C22H26O4 (space group P-1) / r²SCAN+rVV10 / m* of holes at 14° from the a-axis 3.3 mₑ / hole effective mass at 18° from the normal to the ac plane 30 mₑ
C13H13NO3 (space group P2_1, monoclinic) / r²SCAN+rVV10 / a-axis hole effective mass 5.8 mₑ / m*h,b 9.4 mₑ